{"formula": "IrPdO4", "sg": "Cmmm", "xc": "DFT-HSE06", "DOS near E_F (about ±0.4 eV) [states/eV per atom]": 0.128, "electron spin polarization in an energy window around E_F [%]": -17.60, "highest spin magnetic moment among all atomic sites [μ_B]": 0.582}